First-principles data

| Crystal | Symmetry | Method | Remark | Result |
|---|---|---|---|---|
| CrSiF6·4H2O | P21/c | r2SCAN+U+rVV10 | - | stiffness matrix element C46 -0.8 GPa |
| NiCrSbO₆ | P4₂nm | hybrid DFT (HSE06) | - | computed energy band gap 0.96 eV |
| Tl₃Np₂ZrS₆ | C2/m | r2SCAN+rVV10 | - | magnitude of ms(Np) with SOC 3.47 Bohr magnetons; magnitude of ms(Zr) with SOC 0.36 Bohr magnetons; total spin magnetic moment with spin-orbit coupling 8.70 μB per formula unit |
| LaPdAl | Pbcm | DFT (r2SCAN) | - | imaginary part of the dielectric constant due to interband transitions at 0.5 eV 81; imaginary part of the dielectric constant due to interband transitions at 0.75 eV 58; imaginary part of the dielectric constant due to interband transitions at 1 eV 42; imaginary part of the dielectric constant due to interband transitions at 1.25 eV 31; imaginary part of the dielectric constant due to interband transitions at 1.5 eV 24; imaginary part of the dielectric constant due to interband transitions at 2 eV 17 |
| C₁₆H₃₀CrO₄P₂ | P1̄ | r2SCAN+rVV10 | - | bulk-to-shear modulus ratio 1.94; vl 3.68 km s⁻¹; speed of sound (transverse waves) 2.03 km s⁻¹; Debye-averaged speed of sound 2.26 km s⁻¹; characteristic Debye temperature Θ 326 K; minimum phonon thermal conductivity 1.0 W/m-K |
| Ba₆SbSe₄ | Cmcm | r2SCAN+rVV10 | - | Fermi-level density of states 0.12 per eV per atom |
| FeNi3 | R-3m | DFT (r2SCAN) | - | stiffness matrix element C11 364 GPa; stiffness matrix element C12 143 GPa; stiffness matrix element C13 109 GPa; stiffness matrix element C33 403 GPa; stiffness matrix element C44 70.2 GPa; stiffness matrix element C14 36.1 GPa |
| AcCm₃(PO₄)₄ | Cm | DFT (r2SCAN) | - | total magnetization 7 μB per formula unit; magnetization 0.25 T |
| Sc₂NS | P6₃/mmc | DFT (r2SCAN) | - | V/N 14.3 A^3/atom |
| Rh2NiSn | I4/mmm | DFT (r2SCAN) | - | magnitude of ms(Rh) with SOC 0.32 Bohr magnetons; magnitude of ms(Ni) with SOC 0.97 Bohr magnetons; total spin magnetic moment with spin-orbit coupling 1.50 μB per formula unit |
| CsPaOBr₄ | C2/m | r2SCAN+rVV10 | - | n(Cs 5p) per atom summed over filled states 6.0; centroid of the occupied Cs 5p PDOS (E_VBM = 0) -6.59 eV; n(Pa 6d) per atom summed over filled states 1.8; centroid of the occupied Pa 6d PDOS (E_VBM = 0) -2.58 eV; n(Pa 5f) per atom summed over filled states 1.5; centroid of the occupied Pa 5f PDOS (E_VBM = 0) -1.66 eV |
| LaFe₂Ga₈ | Pbam | DFT (r2SCAN) | - | incompressibility 88 GPa |
| SrMn₃Al₉ | C2/m | DFT (r2SCAN) | - | average Bader volume of Sr 17.4 Å3; average Bader volume of Mn 18.1 Å3; average Bader volume of Al 16.0 Å3 |
| RbLi₄NbO₅ | P1̄ | DFT (r2SCAN) | - | E_form -2.41 eV/atom |
| LaSbO | C2/m | DFT (r2SCAN) | - | E_form -2.47 eV/atom |
| MgHg₂Cl₆ | P1̄ | r2SCAN+rVV10 | - | density of states effective mass of holes 3.3 m_e; effective valence band density of states (300 K) 1.5e+20 cm^-3; energy spacing of the two uppermost valence bands 0.01 eV |
| TaBrCl4 | P-1 | r2SCAN+rVV10 | - | average Bader volume of Ta 11.3 Å3; average Bader volume of Br 31.6 Å3; average Bader volume of Cl 29.9 Å3 |
| ZrTi₂NiPd₃As₄ | Pm | DFT (r2SCAN) | - | V/N 16.6 A^3/atom |
| AgCuPdBr₆ | P4₂nm | r2SCAN+rVV10 | - | V/N 25.0 A^3/atom |
| SrAg₂As₂ | I4/mmm | DFT (r2SCAN) | - | Sr 4d PDOS at EF (states/eV/Sr atom) 0.30; Ag 4d PDOS at EF (states/eV/Ag atom) 0.060; As 4s PDOS at EF (states/eV/As atom) 0.062; As 4p PDOS at EF (states/eV/As atom) 0.49 |
| Ba₃Pt₈Zn | R3m | DFT (r2SCAN) | - | Ba 5d PDOS at EF (states/eV/Ba atom) 0.12; Pt 5d PDOS at EF (states/eV/Pt atom) 0.40; Zn 3d PDOS at EF (states/eV/Zn atom) 0.002 |
| V₂CrFe | P4/mmm | DFT (r2SCAN) | - | shear elastic modulus 96.2 GPa; modulus of elasticity 225 GPa; negative ratio of transverse to axial strain 0.17; ρ 6.87 g cm⁻³; bulk modulus 114 GPa; universal anisotropic index 0.16 |
| HfNb₃V₈ | P3m1 | DFT (r2SCAN) | - | stiffness matrix element C11 218 GPa; stiffness matrix element C12 175 GPa; stiffness matrix element C13 159 GPa; stiffness matrix element C33 236 GPa; stiffness matrix element C44 21.0 GPa; stiffness matrix element C14 -0.4 GPa |
| ZrNbSi | Pnma | DFT (r2SCAN) | metallic, and in good metals electrons carry most of the heat | κel at room temperature from the Wiedemann–Franz relation 19 W/m-K; bulk-to-shear modulus ratio 1.72; vl 6.60 km s⁻¹; speed of sound (transverse waves) 3.78 km s⁻¹; Debye-averaged speed of sound 4.20 km s⁻¹; characteristic Debye temperature Θ 476 K; minimum phonon thermal conductivity 1.1 W/m-K |
| K2B10O14(OH)4·H2O | P-1 | DFT (r2SCAN) | - | E_form -2.23 eV/atom |
| TiFe4Rh | F-43m | DFT (r2SCAN) | - | Ti 3d PDOS at EF (states/eV/Ti atom) 1.10; Fe 3d PDOS at EF (states/eV/Fe atom) 0.65; Rh 4d PDOS at EF (states/eV/Rh atom) 0.88 |
| V₃MnGa | C2/m | DFT (r2SCAN) | - | E_form -0.17 eV/atom |
| Sc₂Ag₃In₃ | Pmmm | DFT (r2SCAN) | - | n(In 5p) per atom summed over filled states 2.5; In 5p-band center vs. EF (occupied states) -2.85 eV |
| Y₃Ni₄Zn₇ | C2/m | DFT (r2SCAN) | - | E_form -0.38 eV/atom |
| Pd7SnSi2 | I4/mmm | DFT (r2SCAN) | - | resistivity × MFP, worst axis 14.7 ×10⁻¹⁶ Ω m² |
| Co₄NiPt₄ | I4/mmm | DFT (r2SCAN) | - | V/N 13.0 A^3/atom |
| Ba5(PO4)3Cl | P63/m | DFT (r2SCAN) | - | shortest P–O bond length 1.55 Å; shortest Ba–O bond length 2.60 Å; shortest Ba–Cl bond length 3.24 Å |